Calculated properties

Al₂Ga₃PAs₄ (No. 160) by PET-MAD-S 1.6 (machine-learned potential) -> bulk modulus 68 GPa
In3GaN3Sb (Pmm2) by MACE-MPA-0 (machine-learned potential) -> bulk modulus 85 GPa